Relaxed structures from a DFT study of Mo on Zn's site in MgZnSe2 (P-4m2)

They can include metastable forms and reference structures, such as a clean host or a free molecule. Learned potentials proposed many of the starting structures, and made any amorphous part.

A periodic cell (Mg12MoSe24Zn11, charge +4), relaxed in r2SCAN+rVV10 with forces of up to 0.13 eV/Å left:
48
Lattice="-4.0806 -8.1612 -5.8158 4.0806 -8.1612 5.8158 -8.1612 4.0806 5.8158" pbc="T T T"
Mo -2.055 -6.118 -2.898
Zn -6.379 -6.117 -2.719
Se -2.03 -8.112 -1.651
Se -2.066 -4.152 -1.621
Se -2.052 -12.269 -1.502
Se -6.107 -8.193 -1.547
Se -6.085 -4.037 -1.532
Mg -8.17 -4.151 -0.09
Mg -4.182 -8.141 0.072
Mg -4.197 -4.128 0.129
Se -4.054 -10.199 1.491
Se -0.036 -10.232 1.55
Se -8.133 -6.091 1.517
Se -4.068 -2.037 1.518
Se -0.044 -2.035 1.53
Se 0.08 -14.296 1.621
Se -4.045 -6.15 1.574
Se -0.022 -6.136 1.581
Se -8.254 -2.007 1.648
Zn -10.199 -6.398 2.706
Zn -6.122 -10.19 2.8
Zn -2.093 -10.148 2.912
Zn -6.099 -6.149 2.903
Zn -2.071 -2.103 2.94
Zn -2.034 -6.131 2.983
Zn -5.857 -2.035 3.134
Se -6.084 -12.191 4.226
Se -6.114 -8.199 4.239
Se -2.026 -8.18 4.328
Se 2.042 -8.118 4.328
Se -6.161 -4.118 4.285
Se -2.07 -4.095 4.314
Se -6.146 0.054 4.283
Mg -8.123 -8.049 5.705
Mg -4.106 -8.028 5.71
Mg -8.094 3.95 5.694
Mg -0.005 -8.158 5.835
Mg -4.1 -4.077 5.822
Mg -0.033 -4.058 5.802
Mg -4.079 0.004 5.804
Mg -8.076 -4.066 5.914
Mg -8.071 -0.047 5.906
Se 0.009 -6.103 7.307
Se -4.1 -2.029 7.311
Se -4.061 -6.133 7.367
Zn -6.123 -5.84 8.554
Zn -1.995 -6.081 8.702
Zn -6.093 -2.034 8.706

A periodic cell (Mg12MoSe24Zn11, charge +2, atomic moments summing to 1.7 μB), relaxed in r2SCAN+rVV10 with forces of up to 0.18 eV/Å left:
48
Lattice="-4.0806 -8.1612 -5.8158 4.0806 -8.1612 5.8158 -8.1612 4.0806 5.8158" pbc="T T T"
Mo -2.046 -6.121 -2.902
Zn -6.233 -6.117 -2.811
Se -2.052 -8.178 -1.565
Se -2.049 -4.068 -1.554
Se -2.047 -12.249 -1.522
Se -6.127 -8.175 -1.532
Se -6.117 -4.055 -1.519
Mg -4.154 -8.156 0.048
Mg -8.175 -4.131 -0.042
Mg -4.145 -4.098 0.062
Se -0.002 -14.28 1.543
Se -4.067 -10.202 1.516
Se -0.02 -10.203 1.528
Se -8.145 -6.12 1.518
Se -4.064 -6.129 1.543
Se -0.018 -6.127 1.549
Se -4.084 -2.037 1.523
Se -0.034 -2.041 1.518
Se -8.16 -2.031 1.562
Zn -10.204 -6.252 2.793
Zn -6.119 -10.194 2.868
Zn -2.063 -10.177 2.912
Zn -6.108 -6.135 2.904
Zn -2.044 -6.125 2.948
Zn -2.06 -2.065 2.926
Zn -5.999 -2.04 3.024
Se -6.108 -12.223 4.262
Se -6.115 -8.173 4.269
Se -2.037 -8.173 4.307
Se 2.035 -8.152 4.302
Se -6.125 -4.104 4.292
Se -2.048 -4.083 4.293
Se -6.119 0.026 4.291
Mg -0.007 -8.155 5.825
Mg -8.143 -8.094 5.755
Mg -4.09 -8.09 5.769
Mg -4.075 -4.069 5.817
Mg -0.016 -4.068 5.809
Mg -4.079 -0.012 5.822
Mg -8.135 4.017 5.753
Mg -8.11 -4.067 5.858
Mg -8.103 -0.023 5.861
Se -4.059 -6.113 7.344
Se 0.017 -6.109 7.331
Se -4.09 -2.04 7.343
Zn -6.111 -5.994 8.625
Zn -2.014 -6.105 8.713
Zn -6.117 -2.041 8.712

A periodic cell (Mg12MoSe24Zn11, atomic moments summing to 1.6 μB), relaxed in r2SCAN+rVV10 with forces of up to 0.24 eV/Å left:
48
Lattice="-4.0806 -8.1612 -5.8158 4.0806 -8.1612 5.8158 -8.1612 4.0806 5.8158" pbc="T T T"
Zn -2.029 -10.173 -2.87
Zn -6.108 -6.133 -2.941
Se -6.091 -4.096 -1.551
Se -2.047 -12.241 -1.53
Se -6.124 -8.153 -1.522
Se -2.051 -8.168 -1.42
Se -2.046 -4.052 -1.415
Mg -8.153 -4.115 -0.074
Mg -4.124 -8.154 0.053
Mg 0.025 -8.162 0.063
Mg -4.118 -4.079 0.055
Mg 0.028 -4.061 0.069
Se -0.009 -14.294 1.443
Se -8.12 -2.047 1.406
Se -4.077 -10.217 1.531
Se 0.01 -10.232 1.534
Se -8.175 -6.104 1.518
Se -4.084 -2.024 1.542
Se -4.093 -6.115 1.56
Se 0.006 -6.114 1.556
Se 0.008 -2.007 1.558
Zn -6.123 -10.209 2.888
Zn -2.034 -10.207 2.903
Zn 2.041 -10.218 2.933
Zn -6.146 -6.098 2.909
Zn -2.038 -6.117 2.916
Mo -10.18 -2.028 2.914
Zn -6.134 -2.027 2.898
Zn -2.043 -2.035 2.915
Se -6.123 -12.257 4.249
Se -6.125 -8.159 4.252
Se -2.02 -8.165 4.272
Se 2.034 -8.162 4.282
Se -6.142 -4.066 4.295
Se -2.051 -4.077 4.294
Se -6.141 0.006 4.295
Mg 0.004 -8.165 5.814
Mg -8.155 -8.146 5.77
Mg -4.078 -8.132 5.752
Mg -4.094 -4.085 5.816
Mg -0.005 -4.085 5.81
Mg -4.091 0.01 5.812
Se -4.093 -6.136 7.332
Se -0.002 -6.127 7.33
Se -4.085 -2.037 7.332
Zn -2.045 -6.14 8.698
Zn -6.108 -2.04 8.733
Mg -4.073 -4.114 11.582

A periodic cell (Mg12MoSe24Zn11, charge -2, atomic moments summing to 3.3 μB), relaxed in r2SCAN+rVV10 with forces of up to 0.17 eV/Å left:
48
Lattice="-4.0806 -8.1612 -5.8158 4.0806 -8.1612 5.8158 -8.1612 4.0806 5.8158" pbc="T T T"
Mg -4.082 -8.129 -5.739
Zn -1.958 -10.235 -2.789
Zn -6.366 -6.135 -2.744
Se -1.997 -8.099 -1.614
Se -2.058 -4.053 -1.576
Se -6.248 -4.054 -1.459
Se -1.832 -12.264 -1.425
Se -6.146 -8.219 -1.436
Mg -3.986 -8.158 -0.062
Mg -4.09 -4.033 -0.079
Mg -3.94 -12.295 -0.008
Mg -0.071 -4.1 -0.001
Mg -8.173 -8.15 0.081
Mg -8.346 -3.932 0.075
Se -3.993 -6.077 1.433
Se -0.468 -14.328 1.534
Se -4.074 -10.221 1.462
Se -0.06 -10.189 1.539
Se 0.02 -6.148 1.544
Se -8.182 -6.05 1.473
Se -7.677 -2.034 1.54
Se -3.932 -2.046 1.546
Se 0.098 -2.073 1.55
Mo -10.192 -1.889 2.192
Zn -6.075 -6.023 2.715
Zn -6.14 -10.187 2.806
Zn -2.09 -10.176 2.942
Zn 1.973 -10.154 2.929
Zn -2.024 -6.195 2.939
Zn -1.917 -2.053 2.923
Zn 2.048 -6.096 2.984
Zn -5.854 -2.034 3.072
Se -6.128 -8.069 3.993
Se -6.207 -12.202 4.238
Se 1.989 -8.145 4.348
Se -6.044 -4.134 4.32
Se -1.942 -4.115 4.299
Se -2.217 -8.169 4.376
Se -6.113 0.038 4.369
Mg -0.106 -8.176 5.822
Mg -8.176 -4.105 5.778
Mg -3.997 -4.15 5.814
Mg -7.69 -8.303 6.035
Mg -4.538 -8.305 5.988
Se -4.135 -2.091 7.304
Se -4.153 -6.138 7.35
Se -0.137 -6.144 7.368
Zn -2.156 -6.121 8.73

A periodic cell (Mg12MoSe24Zn11, charge -4, atomic moments summing to 3.2 μB), relaxed in r2SCAN+rVV10 with forces of up to 0.14 eV/Å left:
48
Lattice="-4.0806 -8.1612 -5.8158 4.0806 -8.1612 5.8158 -8.1612 4.0806 5.8158" pbc="T T T"
Mo -2.604 -6.233 -2.623
Zn -5.148 -6.104 -2.043
Se -2.013 -12.281 -1.546
Se -6.235 -8.338 -1.503
Se -1.938 -3.896 -1.508
Se -1.933 -8.448 -1.352
Se -6.278 -3.905 -1.429
Mg -4.103 -8.006 -0.155
Mg -4.05 -4.237 -0.166
Mg -4.019 -12.333 0.078
Mg -8.326 -4.072 0.057
Se -0.385 -14.272 1.297
Se -4.127 -10.153 1.424
Se -3.881 -2.246 1.449
Se -0.008 -10.241 1.517
Se -8.047 -6.169 1.534
Se 0.039 -6.11 1.483
Se 0.107 -1.992 1.542
Se -4.073 -6.127 1.574
Se -8.64 -2.172 1.606
Zn -6.209 -1.044 1.971
Zn -2.116 -10.188 2.826
Zn -6.09 -10.209 2.913
Zn 2.018 -10.09 2.917
Zn -10.092 -6.187 2.882
Zn -2.012 -6.107 2.858
Zn -1.977 -2.143 2.857
Zn 2.035 -6.179 2.953
Zn -6.044 -6.091 3.049
Se -2.051 -8.14 4.137
Se -6.202 -12.287 4.21
Se -6.084 -3.992 4.214
Se -5.994 -8.191 4.335
Se -1.95 -4.135 4.32
Se -6.122 0.063 4.349
Se 1.868 -8.146 4.361
Mg -4.096 -4.078 5.722
Mg -8.085 -8.176 5.774
Mg 4.019 -8.155 5.759
Mg -7.998 -4.118 5.811
Mg -4.125 -0.043 5.837
Mg -8.125 0.062 5.825
Mg -3.871 -8.308 5.992
Mg -0.282 -8.215 6.015
Se -4.168 -6.066 7.283
Se 0.054 -6.128 7.413
Se -4.096 -2.086 7.365
Zn -2.046 -6.206 8.56

A periodic cell (Mg12MoSe24Zn11, charge -3, atomic moments summing to 2.6 μB), relaxed in r2SCAN+rVV10 with forces of up to 0.19 eV/Å left:
48
Lattice="-4.0806 -8.1612 -5.8158 4.0806 -8.1612 5.8158 -8.1612 4.0806 5.8158" pbc="T T T"
Mo -2.13 -6.136 -2.259
Zn -4.822 -6.122 -2.137
Se -2.123 -8.63 -1.707
Se -2.115 -3.639 -1.706
Se -6.098 -8.244 -1.567
Se -2.048 -12.242 -1.462
Se -6.128 -4.028 -1.528
Mg -0.27 -4.558 -0.272
Mg -0.327 -7.67 -0.242
Mg -3.961 -7.914 -0.134
Mg -3.966 -4.304 -0.135
Mg -8.146 -4.033 0.011
Mg 0.017 -0.088 0.027
Mg -4.104 -12.25 0.1
Mg -0.026 -12.16 0.083
Se -0.15 -9.92 1.314
Se -0.082 -2.323 1.271
Se 0.077 -14.3 1.384
Se -8.137 -6.179 1.428
Se -4.084 -10.082 1.485
Se -4.064 -2.147 1.456
Se -8.254 -2.066 1.635
Se -4.092 -6.1 1.702
Se 0.063 -6.11 1.766
Zn -10.316 -6.42 2.627
Zn -6.1 -2.051 2.827
Zn -2 -2.069 2.806
Zn -6.088 -10.194 2.885
Zn -2.039 -10.177 2.883
Zn -6.191 -6.099 2.986
Zn -2.023 -6.12 3.046
Zn 2.095 -6.119 3.072
Se -6.119 -12.25 4.28
Se -6.162 -8.165 4.338
Se -6.221 -4.028 4.317
Se -2.043 -4.02 4.339
Se -6.183 -0.028 4.254
Se -2.069 -8.193 4.377
Se 2.034 -8.161 4.352
Mg -4.077 -0.041 5.698
Mg -4.135 -4.025 5.771
Mg -4.126 -8.218 5.896
Mg -0.016 -8.138 5.911
Se -4.126 -6.063 7.267
Se 0.017 -6.117 7.393
Se -4.095 -2.015 7.359
Zn -6.288 -5.83 8.458
Zn -2.02 -6.132 8.645

A periodic cell (Mg12MoSe24Zn11, charge -1, atomic moments summing to 3.9 μB), relaxed in r2SCAN+rVV10 with forces of up to 0.15 eV/Å left:
48
Lattice="-4.0806 -8.1612 -5.8158 4.0806 -8.1612 5.8158 -8.1612 4.0806 5.8158" pbc="T T T"
Mg -4.061 -8.142 -5.76
Zn -6.312 -6.122 -2.813
Se -1.999 -12.259 -1.504
Se -6.117 -8.185 -1.477
Se -2.009 -8.168 -1.535
Se -6.182 -4.078 -1.476
Se -2.051 -4.076 -1.539
Mg -4.034 -12.259 0.02
Mg -4.021 -8.161 -0.017
Mg -4.073 -4.074 -0.029
Mg -0.037 -4.085 -0.013
Mg -8.137 -8.157 0.061
Mg -8.228 -4.039 0.086
Se -0.388 -14.277 1.461
Se -4.081 -10.204 1.528
Se -4.042 -6.113 1.514
Se 0.023 -6.124 1.526
Se 0.078 -2.058 1.536
Se -7.743 -2.018 1.474
Se -3.942 -2.049 1.534
Se -0.023 -10.19 1.55
Se -8.12 -6.116 1.559
Mo -10.188 -2.044 2.39
Zn -6.112 -10.208 2.918
Zn -2.059 -10.21 2.941
Zn -6.063 -6.11 2.902
Zn -2.009 -6.13 2.907
Zn 2.046 -6.133 2.937
Zn -1.934 -2.041 2.92
Zn 1.996 -10.197 2.967
Zn -10.152 -6.127 2.97
Zn -5.89 -2.04 3.006
Se -6.136 -12.245 4.296
Se -6.102 -8.157 4.281
Se 2.042 -8.156 4.32
Se -2.046 -8.148 4.298
Se -6.06 -4.103 4.337
Se -1.992 -4.089 4.303
Se -6.089 0.01 4.355
Mg -0.006 -8.168 5.832
Mg -8.162 -4.09 5.807
Mg -4.022 -4.103 5.847
Mg -8.106 -8.175 5.871
Mg -4.098 -8.176 5.86
Se -4.133 -6.124 7.369
Se -0.119 -6.133 7.358
Se -4.073 -2.058 7.362
Zn -2.12 -6.141 8.75

A periodic cell (Mg12MoSe24Zn11, charge +1, atomic moments summing to 0.9 μB), relaxed in r2SCAN+rVV10 with forces of up to 0.18 eV/Å left:
48
Lattice="-4.0806 -8.1612 -5.8158 4.0806 -8.1612 5.8158 -8.1612 4.0806 5.8158" pbc="T T T"
Zn -6.189 -6.12 -2.856
Mo -2.048 -6.117 -2.907
Se -2.049 -8.195 -1.552
Se -2.046 -12.25 -1.528
Se -6.124 -8.17 -1.523
Se -6.117 -4.063 -1.518
Se -2.051 -4.044 -1.543
Mg -4.121 -8.159 0.031
Mg -8.167 -4.106 -0.025
Mg -4.118 -4.088 0.042
Se -0.036 -14.277 1.534
Se -4.073 -10.204 1.519
Se -0.021 -10.205 1.515
Se -8.147 -6.119 1.518
Se -4.069 -6.127 1.538
Se -0.008 -6.125 1.536
Se -8.133 -2.033 1.547
Se -4.07 -2.037 1.526
Se -0.019 -2.034 1.515
Zn -10.201 -6.19 2.846
Zn -6.119 -10.2 2.885
Zn -2.053 -10.19 2.908
Zn -6.114 -6.126 2.908
Zn -2.036 -6.126 2.929
Zn -2.042 -2.051 2.917
Zn -6.053 -2.042 2.962
Se -6.114 -12.231 4.277
Se -6.114 -8.169 4.278
Se -2.034 -8.17 4.298
Se 2.031 -8.149 4.295
Se -6.119 -4.093 4.296
Se -2.04 -4.083 4.288
Se -6.12 0.011 4.298
Mg -0.003 -8.156 5.826
Mg -8.154 -8.126 5.772
Mg -4.081 -8.119 5.788
Mg -8.133 -4.073 5.838
Mg -4.072 -4.077 5.818
Mg -0.006 -4.077 5.812
Mg -8.132 -0.009 5.844
Mg -4.079 -0.006 5.822
Se -4.073 -6.116 7.346
Se -0.003 -6.113 7.34
Se -4.083 -2.042 7.343
Zn -2.033 -6.118 8.724
Zn -6.13 -6.049 8.672
Zn -6.116 -2.04 8.718
Mg -4.072 -4.11 11.589

A periodic cell (Mg12MoSe24Zn11, charge +1, atomic moments summing to 2.5 μB), relaxed in r2SCAN+rVV10 with forces of up to 0.21 eV/Å left:
48
Lattice="-4.0806 -8.1612 -5.8158 4.0806 -8.1612 5.8158 -8.1612 4.0806 5.8158" pbc="T T T"
Zn -6.323 -6.123 -2.829
Se -2.059 -8.177 -1.564
Se -2.041 -4.065 -1.567
Se -2.057 -12.246 -1.529
Se -6.146 -8.183 -1.529
Se -6.14 -4.057 -1.527
Mg -0.02 -12.226 -0.021
Mg -8.147 -8.165 0.037
Mg -4.13 -8.154 0.005
Mg -8.144 -4.082 0.018
Mg -4.113 -4.112 -0.003
Se -4.091 -10.193 1.518
Se -0.035 -10.193 1.5
Se -8.121 -6.114 1.542
Se -4.074 -6.131 1.529
Se -0.003 -6.129 1.518
Se -4.001 -2.055 1.485
Se 0.008 -2.055 1.502
Se -0.207 -14.285 1.557
Se -7.971 -2.018 1.584
Zn -10.186 -6.197 2.836
Mo -10.213 -2.04 2.777
Zn -6.117 -10.198 2.917
Zn -2.064 -10.185 2.896
Zn -6.091 -6.135 2.94
Zn -2.034 -6.124 2.906
Zn -2.01 -2.064 2.911
Zn -5.915 -2.039 2.98
Se -6.117 -12.214 4.333
Se -6.109 -8.177 4.327
Se -2.036 -8.163 4.282
Se 2.016 -8.155 4.288
Se -6.084 -4.089 4.304
Se -2.036 -4.091 4.282
Se -6.084 0.012 4.306
Mg -0.018 -8.154 5.821
Mg 4.053 -8.184 5.797
Mg -4.048 -8.124 5.813
Mg -8.133 -4.065 5.798
Mg -4.051 -4.071 5.832
Mg -0.016 -4.069 5.816
Mg -8.124 -0.026 5.807
Se -0.088 -6.109 7.334
Se -4.086 -6.108 7.357
Se -4.074 -2.042 7.364
Zn -6.148 -6.041 8.651
Zn -6.12 -2.041 8.712
Zn -2.075 -6.098 8.765

A periodic cell (Mg12MoSe24Zn11, charge +3, atomic moments summing to 0.9 μB), relaxed in r2SCAN+rVV10:
48
Lattice="-4.0806 -8.1612 -5.8158 4.0806 -8.1612 5.8158 -8.1612 4.0806 5.8158" pbc="T T T"
Mo -2.05 -6.116 -2.911
Zn -6.286 -6.118 -2.76
Se -2.039 -8.148 -1.661
Se -2.058 -4.096 -1.641
Se -2.046 -12.255 -1.523
Se -6.103 -8.19 -1.532
Se -6.087 -4.038 -1.517
Mg -8.169 -4.129 -0.071
Mg -4.148 -8.141 0.061
Mg -4.146 -4.112 0.096
Se -4.052 -10.199 1.497
Se -0.029 -10.225 1.519
Se -8.128 -6.1 1.505
Se -4.074 -2.036 1.523
Se -0.039 -2.031 1.508
Se 0.025 -14.282 1.625
Se -4.047 -6.135 1.559
Se -0.019 -6.132 1.557
Se -8.195 -2.022 1.65
Zn -10.196 -6.306 2.743
Zn -6.117 -10.191 2.825
Zn -2.067 -10.163 2.906
Zn -6.099 -6.141 2.901
Zn -2.057 -2.082 2.927
Zn -2.033 -6.127 2.966
Zn -5.95 -2.04 3.067
Se -6.091 -12.204 4.241
Se -6.111 -8.187 4.248
Se -2.024 -8.177 4.319
Se 2.04 -8.139 4.304
Se -6.146 -4.114 4.292
Se -2.052 -4.087 4.303
Se -6.132 0.039 4.292
Mg -8.128 -8.091 5.721
Mg -4.098 -8.072 5.735
Mg 0.003 -8.154 5.834
Mg -4.084 -4.075 5.814
Mg -0.015 -4.066 5.805
Mg -4.072 -0.007 5.809
Mg -8.104 -4.064 5.877
Mg -8.098 -0.037 5.874
Se -4.049 -6.129 7.346
Se 0.022 -6.103 7.326
Se -4.091 -2.037 7.321
Zn -6.116 -5.937 8.581
Zn -2.002 -6.096 8.711
Zn -6.102 -2.037 8.702
Mg -4.03 -4.159 11.533

A periodic cell (Mg12MoSe24Zn11, atomic moments summing to 1.7 μB), relaxed in r2SCAN+rVV10 with forces of up to 0.18 eV/Å left:
48
Lattice="-4.0806 -8.1612 -5.8158 4.0806 -8.1612 5.8158 -8.1612 4.0806 5.8158" pbc="T T T"
Zn -6.24 -6.133 -2.87
Se -2.012 -4.072 -1.556
Se -2.018 -12.248 -1.531
Se -6.117 -8.177 -1.51
Se -2.031 -8.157 -1.539
Se -6.098 -4.071 -1.533
Mg -4.048 -12.244 0.005
Mg -8.13 -8.155 0.043
Mg -4.076 -8.155 0.002
Mg -8.103 -4.074 0.009
Mg -4.053 -4.108 -0.017
Se -0.184 -14.286 1.514
Se -4.055 -10.201 1.521
Se 0.009 -10.188 1.491
Se -8.096 -6.107 1.548
Se -4.042 -6.126 1.533
Se 0.032 -6.117 1.511
Se -3.938 -2.056 1.493
Se -7.881 -2.021 1.514
Se 0.064 -2.048 1.504
Mo -10.15 -2.035 2.706
Zn -6.084 -10.206 2.919
Zn -2.012 -10.199 2.891
Zn -10.153 -6.131 2.912
Zn -6.065 -6.124 2.939
Zn -1.993 -6.113 2.902
Zn -5.899 -2.035 2.939
Zn -1.941 -2.043 2.91
Se -6.085 -12.231 4.319
Se -6.075 -8.174 4.318
Se -1.987 -8.159 4.268
Se 2.057 -8.152 4.28
Se -6.052 -4.078 4.306
Se -1.993 -4.082 4.287
Se -6.06 0.007 4.307
Mg -8.145 -8.162 5.806
Mg 0.031 -8.164 5.817
Mg -4.006 -8.143 5.803
Mg -8.126 -4.06 5.783
Mg -4.021 -4.079 5.829
Mg -8.126 -0.009 5.79
Se -4.069 -6.117 7.346
Se -0.056 -6.123 7.337
Se -4.043 -2.046 7.36
Zn -6.122 -6.094 8.706
Zn -2.057 -6.115 8.749
Zn -6.094 -2.038 8.717
Mg -4.072 -4.085 11.62

A periodic cell (Mg12MoSe24Zn11), relaxed in r2SCAN+rVV10 with forces of up to 0.20 eV/Å left:
48
Lattice="-4.0806 -8.1612 -5.8158 4.0806 -8.1612 5.8158 -8.1612 4.0806 5.8158" pbc="T T T"
Zn -6.115 -6.125 -2.918
Se -2.012 -12.253 -1.53
Se -6.09 -8.164 -1.532
Se -2.01 -8.197 -1.509
Se -6.085 -4.081 -1.54
Se -2.01 -4.037 -1.511
Mg -4.049 -12.244 -0.004
Mg -8.118 -8.161 0.005
Mg -4.069 -8.175 0.01
Mg -8.111 -4.094 -0.01
Mg -4.068 -4.078 0.007
Se -0.004 -14.279 1.488
Se -4.055 -10.211 1.527
Se 0.024 -10.2 1.517
Se -8.11 -6.123 1.526
Se -4.04 -6.125 1.517
Se 0.038 -6.12 1.516
Se -8.075 -2.033 1.501
Se -4.026 -2.035 1.516
Se 0.037 -2.034 1.529
Zn -6.092 -10.202 2.914
Zn -2.013 -10.205 2.896
Zn -10.156 -6.146 2.902
Zn -6.069 -6.12 2.907
Zn -1.999 -6.119 2.896
Mo -10.165 -2.037 2.901
Zn -6.041 -2.032 2.911
Zn -1.997 -2.041 2.905
Se -6.08 -12.239 4.294
Se -6.072 -8.159 4.289
Se -1.996 -8.163 4.271
Se 2.064 -8.146 4.287
Se -6.068 -4.08 4.287
Se -2 -4.082 4.279
Se -6.076 0.007 4.297
Mg 0.029 -8.158 5.811
Mg -8.128 -8.14 5.79
Mg -4.025 -8.134 5.803
Mg -8.103 -4.084 5.815
Mg -4.031 -4.078 5.816
Mg -8.112 0.011 5.824
Mg -8.134 4.063 5.795
Se -4.047 -6.111 7.345
Se 0.013 -6.121 7.336
Se -4.044 -2.04 7.343
Zn -6.1 -6.088 8.714
Zn -2.015 -6.118 8.73
Zn -6.087 -2.04 8.718

A periodic cell (Mg12MoSe24Zn11, atomic moments summing to 3.3 μB), relaxed in r2SCAN+rVV10 with forces of up to 0.15 eV/Å left:
48
Lattice="-4.0806 -8.1612 -5.8158 4.0806 -8.1612 5.8158 -8.1612 4.0806 5.8158" pbc="T T T"
Mg -4.076 -8.141 -5.772
Zn -6.274 -6.111 -2.852
Se -2.013 -8.36 -1.594
Se -2.033 -3.89 -1.597
Se -2.003 -12.311 -1.512
Se -6.096 -8.184 -1.54
Se -6.137 -4.055 -1.515
Mg -4.058 -4.079 -0.051
Mg -4.05 -12.241 0.002
Mg -8.096 -8.181 0.017
Mg -4.04 -8.184 -0.046
Mg -8.123 -4.066 0.074
Se -4.073 -10.197 1.52
Se -0.011 -10.16 1.496
Se -8.063 -6.151 1.534
Se -4.019 -6.132 1.472
Se 0.024 -6.131 1.457
Se 0.073 -2.08 1.479
Se -3.943 -2.045 1.484
Se -0.188 -14.265 1.573
Se -7.906 -2.022 1.584
Zn -10.133 -6.291 2.845
Zn -6.086 -10.194 2.942
Zn -2.038 -10.189 2.897
Zn -6.021 -6.146 2.917
Zn -1.991 -6.133 2.87
Zn -1.932 -2.054 2.885
Mo -10.17 -2.043 2.877
Zn -5.881 -2.04 2.948
Se -6.067 -8.167 4.342
Se -2.019 -8.152 4.28
Se 2.056 -8.088 4.309
Se -6.024 -4.098 4.289
Se -1.977 -4.094 4.257
Se -6.047 0.006 4.307
Se -6.093 -12.207 4.362
Mg -8.126 -4.086 5.73
Mg -8.149 -0.011 5.736
Mg -8.133 -8.158 5.847
Mg 0.009 -8.142 5.817
Mg -3.991 -4.075 5.813
Mg -4.018 -8.145 5.868
Se -0.081 -6.108 7.35
Se -4.063 -6.082 7.361
Se -4.031 -2.051 7.355
Zn -6.136 -5.95 8.668
Zn -6.104 -2.042 8.679
Zn -2.065 -6.087 8.787

A periodic cell (Mg24MoSe48Zn23, charge +2, atomic moments summing to 1.7 μB), relaxed in r2SCAN+rVV10:
96
Lattice="0 8.1612 11.6317 8.1612 -12.2419 0 8.1612 12.2419 0" pbc="T T T"
Mg 8.172 4.09 0.003
Mg 12.238 4.091 0.003
Se 8.173 -10.2 1.545
Se 8.152 -6.12 1.518
Se 4.102 -2.036 1.521
Se 8.17 -2.045 1.522
Se 12.239 -2.043 1.521
Se 8.168 2.038 1.516
Se 12.243 2.039 1.517
Se 4.103 6.125 1.519
Se 8.172 6.127 1.523
Se 12.241 6.127 1.525
Se 8.148 10.207 1.518
Se 4.068 2.045 1.556
Zn 10.208 -5.986 2.803
Zn 10.205 10.064 2.801
Zn 6.104 -6.1 2.896
Zn 6.149 -2.063 2.901
Zn 10.204 -2.031 2.898
Mo 2.038 2.044 2.918
Zn 10.206 2.043 2.929
Zn 6.15 6.144 2.899
Zn 10.205 6.112 2.902
Zn 6.099 10.181 2.897
Zn 6.26 2.041 3.008
Zn 14.156 2.041 3.005
Se 6.124 -4.083 4.286
Se 10.207 -4.079 4.294
Se 2.042 0 4.262
Se 6.123 -0.017 4.287
Se 10.204 -0.003 4.285
Se 14.285 -0.017 4.286
Se 2.046 4.083 4.27
Se 6.128 4.099 4.289
Se 10.206 4.087 4.292
Se 14.287 4.099 4.288
Se 6.127 8.163 4.285
Se 10.205 8.161 4.296
Mg 8.156 -4.076 5.811
Mg 8.179 0.004 5.824
Mg 12.228 0.004 5.822
Mg 8.18 4.088 5.834
Mg 12.232 4.087 5.832
Mg 4.094 8.167 5.81
Mg 8.156 8.154 5.816
Mg 12.252 8.154 5.815
Mg 4.152 0.008 5.874
Mg 4.16 4.074 5.881
Mg 16.251 4.074 5.882
Mg 8.091 12.245 5.876
Se 8.175 -6.111 7.339
Se 8.162 -2.04 7.332
Se 8.159 2.04 7.34
Se 12.251 2.039 7.34
Se 4.077 6.131 7.339
Se 8.168 6.129 7.344
Se 12.243 6.127 7.343
Se 4.088 10.202 7.331
Se 8.174 10.194 7.34
Se 12.233 10.198 7.335
Se 4.078 2.038 7.367
Se 8.17 14.278 7.366
Zn 6.125 -2.037 8.704
Zn 10.206 -2.034 8.688
Zn 6.143 2.044 8.74
Zn 10.205 2.061 8.702
Zn 2.046 6.106 8.721
Zn 6.13 6.118 8.714
Zn 10.205 6.123 8.727
Zn 14.28 6.119 8.711
Zn 6.12 10.203 8.709
Zn 10.204 10.199 8.734
Zn 6.106 14.286 8.739
Zn 10.205 14.282 8.758
Se 6.114 -0.013 10.106
Se 10.208 -0.002 10.079
Se 2.044 4.088 10.111
Se 6.12 4.086 10.101
Se 10.205 4.078 10.102
Se 14.29 4.087 10.1
Se 2.048 8.173 10.081
Se 6.129 8.17 10.099
Se 10.206 8.164 10.104
Se 14.28 8.173 10.093
Se 6.135 12.231 10.108
Se 10.205 12.236 10.108
Mg 8.173 0.073 11.562
Mg 4.089 4.07 11.618
Mg 8.164 4.098 11.61
Mg 12.246 4.098 11.609
Mg 4.081 8.098 11.57
Mg 8.171 8.15 11.625
Mg 12.24 8.153 11.625
Mg 4.078 12.314 11.568
Mg 8.159 16.31 11.617
Mg 8.169 20.336 11.559
